Simulation summary

## La3Rh2Au2Ge4 (space group Immm), 197Au Mössbauer spectrum
DFT (r2SCAN) results
ΔEQ(Au): 3.84 mm/s
electric field gradient Vzz at Au: 36.1 ×10²¹ V/m²
Au-site field-gradient asymmetry parameter: 0.15

## AuNb4Te8 (space group R-3m)
r2SCAN+rVV10 results
electric field gradient Vzz at Au: -1.60 ×10²¹ V/m²
Au-site field-gradient asymmetry parameter: 0.00
absolute value of the nuclear quadrupole coupling constant of gold: 21.2 MHz
highest nuclear quadrupole resonance frequency of gold: 10.6 MHz

## Sc3Ir4P4 (space group Immm), 193Ir Mössbauer spectrum
DFT (r2SCAN) results
ΔEQ(Ir): -1.37 mm/s
electric field gradient Vzz at Ir: -8.71 ×10²¹ V/m²
Ir-site field-gradient asymmetry parameter: 0.35

## ZnInON (space group Pmc2_1)
HSE06 + spin-orbit coupling results
undoped thermopower at 600 K with ∇T along a: -312 μV/K
undoped thermopower at 900 K with ∇T along a: -200 μV/K
intrinsic Seebeck coefficient along the b axis at 600 K: -887 μV/K
intrinsic Seebeck coefficient along the b axis at 900 K: -581 μV/K
undoped thermopower at 600 K with ∇T along c: -848 μV/K
undoped thermopower at 900 K with ∇T along c: -570 μV/K

## ScCoNiAl (space group F-43m)
r2SCAN + spin-orbit coupling results
magnetic anisotropy constant K: -0.28 MJ/m³
magnetocrystalline anisotropy energy: -0.096 meV per magnetic atom

## Zn3In2S6 (space group P3m1), electron transport
HSE06 + spin-orbit coupling results
maximum power factor per unit relaxation time (PF/τ) at 300 K: 1.7 ×10¹⁰ W/(m K² s)
maximum power factor per unit relaxation time (PF/τ) at 600 K: 5.3 ×10¹⁰ W/(m K² s)
maximum power factor per unit relaxation time (PF/τ) at 900 K: 13 ×10¹⁰ W/(m K² s)

## Bi2Al4O9(001) [Pbam]/Bi2Se3O10(100) [C2/c] interface
r2SCAN+rVV10 with HSE06 band edges results
remark: this method missed its lab check
conduction band offset ΔEc (positive if lower in the substrate): 0.29 eV

## C(100) [Fd-3m]/Cu2ZnGeSe4(001) [I-42m] interface
r2SCAN+rVV10 with HSE06 band edges results
valence band offset ΔEv (positive if lower in the substrate): -1.01 eV
conduction band offset ΔEc (positive if lower in the substrate): 3.54 eV

## melt-quenched amorphous Sb16Se84 (at.%)
DFT (r2SCAN) results
εs: 12.003

## EuSbO2I (space group Cmcm)
r2SCAN+U results
Curie transition temperature: 3.9 K
mean-field ordering temperature: 5.2 K
Curie–Weiss temperature: 5.2 K
spin-wave bandwidth: 0.66 meV
spin-wave stiffness: 1.6 meV Å²
exchange stiffness A: 0.04 pJ/m

## Ni2MnAl (space group I4/mmm)
DFT (r2SCAN) results
universal anisotropic index: 3.8

## Sr2Bi2O7 (space group Imma), Cl on O's site, site 8h at 0 0.09 0.27
r2SCAN with HSE06 band edges results
remark: further charges may be stable
(0/1+) thermodynamic transition level above the valence band edge: 1.66 eV

## Zr2Mn3Al (space group C2/m)
DFT (r2SCAN) results
elastic stiffness C46: 5.5 GPa

## CuZn2MnS4 (space group I-42m)
r2SCAN + spin-orbit coupling results
magnetic anisotropy constant K: -0.17 MJ/m³
magnetocrystalline anisotropy energy: -0.17 meV per magnetic atom

## Na3Cd2FeO6 (space group C2/m)
r2SCAN + spin-orbit coupling results
local orbital moment on Fe with [0.33 0.08 1] as the spin quantisation axis: 0.007 μ_B
local orbital moment on Fe with [0.45 1 −0.26] as the spin quantisation axis: 0.008 μ_B

## Y8Ru3Au2 (space group Cmmm), 197Au Mössbauer spectrum
DFT (r2SCAN) results
ΔEQ(Au): -0.68 mm/s
electric field gradient Vzz at Au: -6.19 ×10²¹ V/m²
Au-site field-gradient asymmetry parameter: 0.50

## M'-LuTaO4
DFT (r2SCAN) results
m* (hole polaron): 7.7 m₀

## LiBaHgF6 (space group P312)
hybrid DFT (HSE06) results
calculated band-gap energy: 0.7 eV

## Mn2CoZnN (space group P4/mmm)
r2SCAN + spin-orbit coupling results
magnetic anisotropy constant K: -0.070 MJ/m³
magnetocrystalline anisotropy energy: -0.0085 meV per magnetic atom

## θ-AlF3, silicon-on-aluminum substitution (SiAl), site 2c at 0.25 0.25 0.09, in the growth that favours it most
r2SCAN with HSE06 band edges results
formation energy at the VBM for charge state +1: -5.19 eV
formation energy at the VBM for charge state 0: 3.38 eV
formation energy at the VBM for charge state -1: 10.79 eV

## W2CrAl (space group Immm)
r2SCAN + spin-orbit coupling results
magnetic anisotropy constant K: 0.63 MJ/m³
magnetocrystalline anisotropy energy: 0.23 meV per magnetic atom

## SrAu6Si (space group R-3m), 197Au Mössbauer spectrum
DFT (r2SCAN) results
ΔEQ(Au): -1.69 mm/s
electric field gradient Vzz at Au: -15.8 ×10²¹ V/m²
Au-site field-gradient asymmetry parameter: 0.23

## CuBr(100) [F-43m]/InGaP2(001) [P-4m2] [zincblende (100)] interface, coincidence cell 4
r2SCAN+rVV10 with dielectric-dependent hybrid r2SCAN band edges results
remark: not checked against measurements
valence band offset ΔEv (positive if lower in the substrate): 0.08 eV

## NaBS2O8 (space group P2/c), at 300 K
DFT (r2SCAN) results
50% thermal conductivity accumulation frequency at 100 nm grain size: 87 1/cm